First-principles data

Crystal, System, Functional, Remark, Reaction energy (from the separated reactants to the adsorbed products) [eV], Reaction energy (from the separated reactants to the separated products) [eV], Desorption energy of the gaseous product [eV]
amorphous Si3N4 with 4.3 NH2 and 4.3 NH per 100 Å² of surface, "reaction N-H* + HfCp(OMe)3 → N-Hf(OMe)3* + CpH (HfCp(OMe)3 = (cyclopentadienyl)trimethoxohafnium), simulation cell cross-section 1.16 nm²", rev-vdW-DF2//r2SCAN+rVV10, not checked against measurements; its edge-sharing tetrahedra may be unusually reactive; one patch of a glass that a learned potential made; the slab has a lower form, -0.89, -0.32, 0.58